formula	space group	case	theory	remark	result
isolated neutral N–Y diatomic system	-	lowest electronic state found, relative to the separate atoms	scalar-relativistic ωB97M-V	not checked against measurements	pair potential V(r) at r = 0.45 Å 793.8 eV; pair potential V(r) at r = 0.5 Å 590.6 eV; pair potential V(r) at r = 0.6 Å 344.2 eV; pair potential V(r) at r = 0.7 Å 203.7 eV; pair potential V(r) at r = 0.8 Å 118.5 eV; pair potential V(r) at r = 0.9 Å 67.69 eV
an adlayer of acac on Ru(0001)	-	1.02 nm² cell, acac: acetylacetonate	rev-vdW-DF2	a forced packing, past saturation	surface work function at 5.9 adsorbates/nm² 4.71 eV; average Bader charge per adsorbate at a coverage of 5.9 nm⁻² -0.50 e
a-InGaZnO4 (cooling rate 270 K/ps)	-	O atom (bonded to 2 In and 2 Ga at 1.83 to 2.26 Å), defect-free, quenched sample 1	HSE06 on r2SCAN geometries	such values missed their lab check; a learned potential made the glass; the sign means little, as η is near 1	¹⁷O quadrupolar coupling constant C_Q 2.49 MHz
monoclinic (P21/c) Hf0.5Zr0.5O2 with Ce on 6.25% of the cation sites	-	clamped to the polar phase's (001) plane at -2% biaxial strain, in its own lowest orientation, one quasi-random Hf15Zr15Ce2O64 cell	HSE06 on r2SCAN+rVV10 geometries	not checked against measurements	energy above the polar Pca2_1 film -38.2 meV per formula unit
the gas-phase dissociation Ga(C5Me5)Me2⁻ (rearranged) → Ga(C5Me5)Me + CH3⁻	-	-	ωB97M-V//ωB97X-D3(BJ)	not checked against measurements	D(0 K) 3.03 eV
elementary step CCC* → C2* + C* on the Si-terminated (111) surface of C54-TiSi2	-	-	rev-vdW-DF2	not checked against measurements; the surface itself rearranges	surface reaction energy ΔE, each adsorbate in its own cell 0.14 eV
perovskite modification of SrHfO3	-	(111) film at +2% biaxial strain, space group P21/c	r2SCAN+rVV10	not checked against measurements	strain energy referenced to the fully relaxed, stress-free cell 49.5 meV per formula unit; average in-plane stress (tensile positive) 6.0 GPa
the gas-phase reaction BF3(NHMe2) → BF3 + HNMe2	-	-	a collision-limit estimate on r2SCAN-D4//PBE0-D3(BJ)	not checked against measurements	upper-limit estimate of log10(k_∞ / s⁻¹) at T = 200 °C 5.5; upper-limit estimate of log10(k_∞ / s⁻¹) at T = 300 °C 7.7; upper-limit estimate of log10(k_∞ / s⁻¹) at T = 400 °C 9.3
surface step Al(C2H5)3Cl* + TaCl4* → Al(C2H5)2Cl* + Ta(C2H5)Cl4* on the aluminum-terminated (110) face of Al3Ta	-	-	rev-vdW-DF2	the surface itself rearranges	Al-C bond length in the transition state (breaking bond) 2.26 Å; d_TS(C-Ta), forming bond 2.48 Å; imaginary frequency of the transition state (magnitude, rigid slab) 275 cm⁻¹; total net Bader charge of the adsorbed species in the TS geometry -2.59 e; zero-point energy correction to the forward activation energy 0.04 eV
OH-terminated a-SiO2, 4.1 OH/nm²	-	etch step (*O)2SiF2 + HF(g) + HF(g) → (*O)SiF3 + *OH + HF(g) (HF breaking the Si-O back bond, with a second HF as the proton's relay; once the site has reacted with 1 HF), at a site where one Si atom starts bonded to F at 1.57, F at 1.57, O at 1.61, O at 1.61 Å, 1.45 nm² cell	transition-state theory on HSE06-D3(BJ)//r2SCAN+rVV10	r2SCAN+rVV10 missed its lab check on barriers; one patch of a glass that a learned potential made; one site of one small amorphous model; the surface is metastable, as it has a lower form	log10 of the rate constant (s⁻¹) from the adsorbed state at 25 °C -10.9; log10 of the rate constant (s⁻¹) from the adsorbed state at 250 °C -1.3; log10 of the rate constant (s⁻¹) from the adsorbed state at 600 °C 3.8
unmodified WO3(001) in the monoclinic phase	-	ordered monolayer of the carboxylic acid C13H10O2 (R-COOH → RCOO* + H*, R = biphenyl-4-yl, H* on a surface anion)	rev-vdW-DF2	not checked against measurements; a small difference, which magnifies errors; at one density or more, protons moved, so the layer isn't quite the equation's product	ΔE per added molecule (1.84 → 3.69 molecules/nm², ΔE < 0 favorable) -2.1 eV
c-Si	-	Zr interstitial, charge +1, spin 3/2, about Td symmetry, nucleus: Si with 4 Si at 2.35 to 2.36 Å, 6.1 Å from the atom with the most spin, mean of 24 alike	HSE06	the isotropic part lacks core polarization	isotropic hyperfine constant a(²⁹Si) -2.52 MHz; anisotropic ²⁹Si hyperfine constant b (A∥ = a + 2b) -0.27 MHz
ordered Hf0.5Zr0.5O2	P-1	substitutional Ga impurity at the Zr site, an ordered alloy, with the pure elements as reservoirs	r2SCAN with HSE06 band edges	not checked against measurements	formation energy ΔE_f with the Fermi level at the center of the bandgap 6.34 eV; q minimizing the formation energy E_f(q) at E_F = E_g/2 above the VBM -1 e
elementary step CH4* + * → CH3* + H* on Mo5Si3(110) with Si termination	-	-	harmonic transition-state theory on rev-vdW-DF2	this method missed its lab check on barriers	200 °C forward rate constant, log10(k/s⁻¹) -0.3; 300 °C forward rate constant, log10(k/s⁻¹) 1.3; 400 °C forward rate constant, log10(k/s⁻¹) 2.5; common logarithm of the rate constant of the back reaction in s⁻¹ per site, at 300 °C and unit coverages 1.5; log10 of the reactive sticking probability at 300 °C -9.9
m-ZrO2	-	Si interstitial, in the growth that favours it most, with chemical potentials relative to the elements of -0.02 eV for Si	r2SCAN with HSE06 band edges	a lower state may be missing; an unsure finite-size correction; not checked against measurements	formation energy in the +4 charge state with the Fermi level at the valence band maximum -10.68 eV; formation energy ΔE_f with the Fermi level at the center of the bandgap -0.27 eV
polar orthorhombic (Pca21) ZrO2 with Ga on 3.12% of the cation sites, Sc on 3.12% of the cation sites and compensating vacancies on 1.56% of the O sites	-	stress-free, one quasi-random Zr30GaScO63 cell	HSE06	not checked against measurements	calculated band gap (counting any defect levels) 5.12 eV
gaseous W(CO)3(N2)⁻	-	anion of: tricarbonyl(dinitrogen)tungsten	ωB97M-V//ωB97X-D3(BJ)	-	ground-state 2S + 1 value 2
Ge•(Si₂Ge) dangling bond near the relaxed Si0.5Ge0.5(001)/SiO2 boundary	-	0.9 Å into the Si0.5Ge0.5 from interface 1, total charge 0, reaction: Ge• + H2O → Ge-OH + H	HISS	one path at one site in one model; the released atom ends up bonded, not free; the products have a lower arrangement; not checked against measurements	activation energy of the reverse reaction 0.52 eV; ΔE = E_final − E_initial 0.71 eV
one Cu atom on free-standing monolayer 1H-MoS2 with O in place of one S of the upper face	-	where it lands from above, in a periodic sheet of 81 atoms	HSE06+rVV10 on r2SCAN+rVV10 geometries	-	HOMO energy referenced to vacuum at the atom-bearing face -4.60 eV; lowest unoccupied level relative to vacuum on the atom side -4.13 eV
Ni(CH2CHCH2)2(g) + 2/3 Si3H8(g) → NiSi2(s) + 3 C2H2(g) + 14/3 H2(g)	-	-	ωB97M-V with measured sublimation enthalpies and rev-vdW-DF2's formation energy of the solid	this method missed its lab check	reaction enthalpy ΔH at T = 298 K 3.21 eV
polar orthorhombic (Pca2_1) ZrO2, Al on 3.12% of cation sites, Ga on 3.12% of cation sites, compensating O vacancies on 1.56% of O sites	-	stress-free, one quasi-random Zr30AlGaO63 cell	HSE06	not checked against measurements	arithmetic mean of the Voigt and Reuss bulk moduli 192 GPa; shear modulus (Voigt–Reuss–Hill average) 86 GPa
HfO2	Pca21	Al on Hf's site next to N on O's site, in its lowest form at each charge	HSE06	not checked against measurements	ε(+3/+1) − E_v 2.04 eV; rate of change with pressure of E_T − E_V for the (+3/+1) level -4 meV/GPa; pressure coefficient of E_C − ε(+3/+1) 13 meV/GPa
beta-Ga2O3	C2/m	Ge migration by the vacancy mechanism, path: the lowest for long-range travel along one line, on Ga's site, paired with a vacancy of Ga, charge -2	r2SCAN	not checked against measurements	migration barrier at a hydrostatic volumetric strain of -1.5% 2.820 eV; migration barrier at a hydrostatic volumetric strain of +1.5% 2.905 eV; E_m at -2% biaxial (001) in-plane strain 2.871 eV; E_m at +2% biaxial (001) in-plane strain 2.689 eV; migration energy at -1% strain under uniaxial stress along [100] 2.751 eV; migration energy at +1% strain under uniaxial stress along [100] 2.946 eV
the reaction Co(EtCp)* → Co(cyclo[C(CHCH3)CHCHCHCH])* + H* on Al/Co-terminated CoAl(110)	-	-	RPBE//rev-vdW-DF2	the program warned about an electronic state	E_TS − E_IS, with the adsorbed reactant as initial state 0.89 eV